surface reaction (CH₃)₃CNH₂_ads → CH₃C(CH₂)(CH₃)NH₂_ads + H_ads on Ir(111) with 2.9 × 10¹⁴ cm⁻² of preadsorbed PF₃, 1.03 nm² cell
functional: harmonic transition-state theory on r2SCAN+rVV10//rev-vdW-DF2
remark: the same calculation in rev-vdW-DF2 missed its lab check on clean surfaces' barriers; any barrier to entering the layer is left out; may be too fast, as any rise to the separated fragments isn't counted
log10 of the reactive sticking coefficient at 300 °C, neglecting site blocking by the layer: 0.0

6-atom iron nucleus on α-cristobalite SiO₂(101) bearing 4.9 single (non-geminal) silanols per nm²
functional: r2SCAN+rVV10
remark: this method missed its lab check; reactions weren't searched for, so a lower one may exist
energy of the surface-bond-breaking configuration relative to the lowest-energy intact configuration: -1.00 eV

luzonite Ga₀.₇₅Al₀.₂₅As [No. 215], hafnium atom occupying an aluminum lattice site (Hf_Al), an ordered alloy
functional: r²SCAN
number of unpaired electrons in the +1 charge state: 0.0
number of unpaired electrons in the 0 charge state: 1
local magnetic moment on the Hf atom in charge state 0, within its PAW sphere: 0.44 μ_B

tetragonal lead titanate, vanadium atom occupying a lead lattice site
functional: DD-RSH-CAM
remark: this method missed its lab check
upper limit of the stable charge-state range: 3 e
lowest thermodynamically stable charge state: -1 e